{"compound": "orthorhombic rubidium antimonide RbSb", "space_group": "P2₁2₁2₁, no. 19", "method": "HSE06", "calculated band gap E_g [eV]": 1.1, "measured": "band gap 0.88 eV"}
{"compound": "NaMnF3", "space_group": "Pnma", "method": "r2SCANh", "calculated band gap E_g [eV]": 4.4}